Simulation summary

## pristine Pt(111), surface Pt atom (bonded to 9 Pt, and to Mo of the adsorbate; level with the adsorbate-free surface's top heavy atom; one of 2 alike) beside the adsorbed product of the step MoO2Cl* → MoO2* + Cl* (earlier: MoO2Cl2 dissociates at its bond to Cl), θ = 0.94 nm⁻²
RPBE ΔSCF on r²SCAN+rVV10 geometries results
remark: its lab check passed, but had no case like this; the program warned about the relaxation's electronic state; the product may have lower forms
E_B(Pt 4f7/2) (E_F = 0, calibrated to one experimental line): 70.67 eV
Pt 4f7/2 CLS relative to the substrate component: -0.40 eV

## pristine Ru(0001), Pt atom (in C2H6Pt; bonded to 2 C, and to 3 Ru of the surface) of reacted Pt(MeCp)Me3 (split into C2H6Pt (on Ru), C6H7 (on Ru) and CH3 (on Ru)), θ = 0.99 nm⁻²
RPBE ΔSCF on r²SCAN+rVV10 geometries results
remark: its lab check passed, but had no case like this; its calibration, in a metal, may not carry over; other products may be lower; less sure for a transition metal in a compound
E_B(Pt 4f7/2) (E_F = 0, calibrated to one experimental line): 71.67 eV